Simulation summary

We ran r²SCAN+rVV10 on a surface Ir atom (bonded to 9 Ir, and to Mo of the adsorbate; 0.2 Å above the adsorbate-free surface's top heavy atom) beside the adsorbed product of the step MoF6 → MoF5* + F* on clean Ir(111) (θ = 0.98 nm⁻²) (remark: the product may have lower forms) and found that its min. Ir-Ir bond distance is 2.70 angstrom, its largest bonded Ir–Ir distance is 2.85 angstrom and its Ir–Mo bond length to the adsorbate is 2.32 angstrom.